DFT results

PBEsol run on orthorhombic BFeNi (space group Ima2) finished: V/N = 8.7 Å³/atom